C12H6Li2O4 (space group P21/c)
functional: r²SCAN+rVV10
46 component of the elastic stiffness tensor in Voigt notation: 0.3 GPa

Hf2TiPd (space group P4/mmm)
functional: r2SCAN
magnetic moment per atom: 0.00 μB/atom